compound	symmetry	method	volume per atom [Å³/atom]
Hg3PbSe3Te	No. 25	PET-OMAD-S (machine-learned potential)	32.5